Calculated properties

orthorhombic CaYPdGa (space group Amm2) by r2SCAN -> Ca 3d PDOS at E_F (states/eV/Ca atom) 0.53, Y 4d PDOS at E_F (states/eV/Y atom) 1.32, Pd 4d PDOS at E_F (states/eV/Pd atom) 0.19, Ga 4s PDOS at E_F (states/eV/Ga atom) 0.028, Ga 4p PDOS at E_F (states/eV/Ga atom) 1.12
Remeika phase Pr3Co4Sn13 by r2SCAN -> Pr 5d PDOS at E_F (states/eV/Pr atom) 0.40, Co 3d PDOS at E_F (states/eV/Co atom) 0.48, Sn 5s PDOS at E_F (states/eV/Sn atom) 0.042, Sn 5p PDOS at E_F (states/eV/Sn atom) 0.24